SCAN run on MgCdSTe (R3m) finished: ΔEf = -0.91 eV/atom
PET-OMat-S (machine-learned potential) run on full-Heusler Co₂FeSi, uniaxial strain ∥ [111]: +1.5% finished: volume per atom = 11.2 A^3/atom
SevenNet-0 (machine-learned potential) run on Ir₄MnSc (No. 216) (remark: not the ground state) finished: compression modulus = 226 GPa
DFT-r2SCAN run on CdGaSiN3 (Cc), on the lattice of ZnGaSiN3 finished: mean nearest-neighbour distance = 1.800 Å, average nearest-neighbor distance at the 4-coordinate Cd site = 2.206 Å